(2×1)-reconstructed Si(100) surface with each dimer atom capped by a single H, band of the C-H stretch of CH2 bonded to C and N (the higher in wavenumber of 2 such; 2 modes per cell) at the reacting site after the step Si-H* + Hf(NEtMe)4 → Si-Hf(NEtMe)3* + HNEtMe, 1.2 nm² per periodic cell; r2SCAN+rVV10 (remark: the product may have lower forms); d_avg of the bonds involved in the stretching mode: 1.095 Å; longitudinal interatomic force constant (Cartesian IFC) of the bond: 28.9 eV/Å²
amorphous SiO₂ with a surface OH density of 4.1 nm⁻², band of the symmetric Si-Cl stretch of Cl bonded to Si (mixed with the skeletal bend at SiH bonded to two Cl and O; one mode per cell) at the reacting site before the step O-SiHCl2* + H2O → O-SiHCl(OH)* + HCl (earlier: SiHCl3 binds at O-H and loses Cl as HCl), 1.5 nm² per periodic cell; rev-vdW-DF2 (remark: one small patch, and a learned potential made the glass); d_avg of the bonds involved in the stretching mode: 2.068 Å